Computed values

CuAuAl intermetallic (space group No. 40)
functional: DFT-r2SCAN
bare intraband plasma frequency ħω_p: 7.44 eV
lowest principal unscreened plasma frequency: 6.62 eV
lowest plasmon frequency: 15.24 eV
Q_LSP (−ε′/ε″) at 633 nm: 0.55
solar absorptance αs (opaque): 32 %
daylight transmittance of a 10 nm film: 31 %